monoclinic SnBeAsP (#9), holes by HSE06 + spin-orbit coupling => peak thermoelectric power factor per relaxation time at 300 K for a thermopower magnitude of 100 μV/K or more 5.4 ×10¹⁰ W/(m K² s), peak thermoelectric power factor per relaxation time at 600 K for a thermopower magnitude of 100 μV/K or more 24 ×10¹⁰ W/(m K² s), peak thermoelectric power factor per relaxation time at 900 K for a thermopower magnitude of 100 μV/K or more 53 ×10¹⁰ W/(m K² s)
monoclinic Al7YN8 (#8), temp. 300 K by DFT (r2SCAN) => phonon thermal conductivity (κph) 41 W m-1 K-1, phonon thermal conductivity of the isotopically pure crystal 41 W m-1 K-1, lattice contribution to the thermal conductivity with 100 nm grains 20 W m-1 K-1, phononic thermal diffusivity 17 mm²/s, CV per unit volume 2.35 MJ/(m³ K), Cv-weighted anharmonic phonon linewidth as % of frequency 0.37
monoclinic CuAgAs2O6 (#15) by DFT (r2SCAN) => average frequency weighted by the Ag partial VDOS 78 cm^-1, average frequency weighted by the Cu partial VDOS 125 cm^-1, average frequency weighted by the As partial VDOS 303 cm^-1, average frequency weighted by the O partial VDOS 428 cm^-1
wurtz-stannite GaCd2AgSe4 (#31) by DFT (r2SCAN) (remark: signs depend on the cell's orientation) => nonlinear optical coefficient d33 -34.6 pm/V, nonlinear optical coefficient d32 15.3 pm/V, nonlinear optical coefficient d31 15.2 pm/V
MgZrPd2Bi2 (I-42d) by DFT (r2SCAN) (remark: may be too low, without LO-TO splitting) => high-frequency edge of the phonon DOS 214 cm^-1
SrBi4Si3O13 (P63) by DFT (r2SCAN) => static dielectric constant 25.0
rhombohedral HfCaO3 (#148) by DFT (r2SCAN) => electronic dielectric constant 3.69, phonon contribution to the static permittivity 9.34, refraction index 1.92, birefringence Δn 0.106, normal-incidence reflectivity from ε∞ 0.100, αe 7.62 Å³ per formula unit
tetragonal RuNb by DFT (r2SCAN) => Raman scattering efficiency of the most intense mode 0 ×10⁻⁹ per cm per sr, sum of the scattering efficiencies of all Raman lines 0 ×10⁻⁹ per cm per sr
orthorhombic GaAgTeSe (#24), mobile electrons by r2SCAN + spin-orbit coupling (remark: The undoped crystal's own electrons and holes change the coefficient by 10 μV/K or more up to 10¹⁸ per cm³ at 900 K, and the second set's often at heavier doping and lower temperature too. Those values hang on the gap, and on giving electrons and holes the same relaxation time. r2SCAN usually makes a gap too narrow. HSE06 gives these bands a gap of 1.18 eV) => Seebeck coefficient S at T = 600 K and doping concentration 1e+18 cm⁻³ -288 uV/K, Seebeck coefficient S at T = 600 K and doping concentration 1e+19 cm⁻³ -124 uV/K, Seebeck coefficient S at T = 600 K and doping concentration 1e+20 cm⁻³ -47 uV/K
cubic Cr4MnZnSe8 (#216), temp. 300 K by DFT (r2SCAN) => wavenumber below which modes carry 50% of the heat in a polycrystal with 100 nm grains 61 cm^-1, wavenumber below which modes carry 90% of the heat in a polycrystal with 100 nm grains 134 cm^-1
cubic Laves phase Al2La by DFT (r2SCAN) => energy below which phonons contribute half of the electrical resistivity at 77 K 12 meV
cubic ZnLiSb, holes by HSE06 + spin-orbit coupling => Seebeck coefficient S at T = 300 K and doping concentration 1e+18 cm⁻³ 379 uV/K, Seebeck coefficient S at T = 300 K and doping concentration 1e+19 cm⁻³ 192 uV/K, Seebeck coefficient S at T = 300 K and doping concentration 1e+20 cm⁻³ 65 uV/K
Ta2Co2GaSb (I-42d), at 300 K by DFT (r2SCAN) => a-axis lattice thermal conductivity of a single 100 nm grain 8.9 W m-1 K-1, grain-interior phonon thermal conductivity parallel to b at 100 nm grain size 8.9 W m-1 K-1, c-axis κph within one 100 nm crystallite 7.3 W m-1 K-1
rhombohedral CaBaTe2 (#166) by r2SCAN+rVV10 (remark: without LO-TO splitting) => highest-frequency Γ mode without LO–TO splitting 187 cm^-1
rhombohedral As2SeS2 (#166), holes by HSE06 + spin-orbit coupling => Seebeck coefficient S at T = 600 K and doping concentration 1e+18 cm⁻³ 704 uV/K, Seebeck coefficient S at T = 600 K and doping concentration 1e+19 cm⁻³ 506 uV/K, Seebeck coefficient S at T = 600 K and doping concentration 1e+20 cm⁻³ 310 uV/K, Seebeck coefficient S at T = 600 K and doping concentration 1e+21 cm⁻³ 134 uV/K
elpasolite YNaRb2F6 by DFT (r2SCAN) => enthalpy of formation -3.58 eV atom⁻¹
orthorhombic WY3O7 (#20) by r2SCAN+U (remark: has imaginary modes) => lowest phonon frequency ω_min (imaginary shown as negative) -93 cm^-1, high-frequency edge of the phonon DOS 836 cm^-1
monoclinic MnSbSe2I (#12), temp. 300 K by r2SCAN+rVV10 => median speed of the phonons responsible for heat conduction along the hardest heat-flow direction 1.0 km s⁻¹, median relaxation time of heat-carrying phonons along the lowest-κ direction 9.2 ps
RbYbO2 (R-3m), at 600 K by DFT (r2SCAN) => phonon frequency at which cumulative κ_lat reaches 50% of the total 82 cm^-1, phonon frequency at which cumulative κ_lat reaches 90% of the total 154 cm^-1
Ca2Pt3Si (R-3m) by PBEsol + spin-orbit coupling => Tc assuming an effective Coulomb repulsion μ* of 0.10 0.86 K, Tc assuming an effective Coulomb repulsion μ* of 0.16 0.15 K
ZnGa2Te2S2 (P1), holes by HSE06 + spin-orbit coupling => maximum power factor divided by relaxation time at 300 K 8.9 ×10¹⁰ W/(m K² s), maximum power factor divided by relaxation time at 600 K 23 ×10¹⁰ W/(m K² s), maximum power factor divided by relaxation time at 900 K 37 ×10¹⁰ W/(m K² s)
As2Se2S (C2/m), holes by r2SCAN + spin-orbit coupling (remark: The undoped crystal's own electrons and holes change the coefficient by 10 μV/K or more up to 10¹⁸ per cm³ at 600 K and up to 10¹⁹ at 900 K, and the second set's often at heavier doping and lower temperature too. Those values, of which some even have their sign reversed, hang on the gap, and on giving electrons and holes the same relaxation time. r2SCAN usually makes a gap too narrow. HSE06 gives these bands a gap of 1.08 eV) => maximum power factor divided by relaxation time at 300 K 15 ×10¹⁰ W/(m K² s), maximum power factor divided by relaxation time at 600 K 31 ×10¹⁰ W/(m K² s), maximum power factor divided by relaxation time at 900 K 38 ×10¹⁰ W/(m K² s)
cubic KSbO3 (#227), temp. 600 K by DFT (r2SCAN) => wavenumber below which modes carry 50% of the heat in a polycrystal with 100 nm grains 109 cm^-1, wavenumber below which modes carry 90% of the heat in a polycrystal with 100 nm grains 565 cm^-1
rhombohedral Er2Cs3Br9 (#167), temp. 300 K by r2SCAN+rVV10 => wavenumber below which modes carry 50% of the heat in a polycrystal with 100 nm grains 24 cm^-1, wavenumber below which modes carry 90% of the heat in a polycrystal with 100 nm grains 144 cm^-1
monoclinic Sr6SeS5 (#12) by r2SCAN+rVV10 => √⟨u²⟩ per Cartesian component for Sr at 0 K 0.042 Å, √⟨u²⟩ per Cartesian component for Se at 0 K 0.043 Å, √⟨u²⟩ per Cartesian component for S at 0 K 0.054 Å
monoclinic Y7LaO12 (#15) by DFT (r2SCAN) => strongest IR peak position 354 cm^-1, intensity of the strongest IR band 2541 km/mol, total IR intensity 16986 km/mol, highest polar LO phonon frequency 614 cm^-1
Ba2GeSe4 (P21/m) by r2SCAN+rVV10 => average frequency weighted by the Ba partial VDOS 78 cm^-1, average frequency weighted by the Ge partial VDOS 208 cm^-1, average frequency weighted by the Se partial VDOS 125 cm^-1
orthorhombic Al5Ni2La (#71) by DFT (r2SCAN) => percent a-axis strain at 1% volumetric strain 0.34, per cent change in b-axis length for a unit-cell volume change of 1 per cent 0.23, Δc/c (%) per 1% ΔV/V 0.43
cubic In8As7P (#216), temp. 300 K by r2SCAN+rVV10 => median mean free path of heat-carrying phonons 560 nm, median vg (heat carriers) 2.3 km s⁻¹, median lifetime of the phonons responsible for heat conduction 290 ps
lithium formate monohydrate (CH3LiO3) by r2SCAN+rVV10 and r2SCAN (remark: signs depend on the cell's orientation) => e15 coefficient -0.05 C/m², e24 coefficient 0.08 C/m², e31 coefficient 0.03 C/m², e32 coefficient 0.03 C/m², e33 coefficient -0.22 C/m²
rhombohedral Ca8SrSb6 (#148), mobile electrons by r2SCAN + spin-orbit coupling => Seebeck coefficient S at T = 900 K and doping concentration 1e+18 cm⁻³ -704 uV/K, Seebeck coefficient S at T = 900 K and doping concentration 1e+19 cm⁻³ -513 uV/K, Seebeck coefficient S at T = 900 K and doping concentration 1e+20 cm⁻³ -316 uV/K, Seebeck coefficient S at T = 900 K and doping concentration 1e+21 cm⁻³ -129 uV/K
tetragonal GaMg2AgS4 (#121) by hybrid DFT (HSE06) => electronic dielectric constant 4.58, refraction index 2.14, birefringence Δn 0.052, normal-incidence reflectivity from ε∞ 0.132, αe 23.0 Å³ per formula unit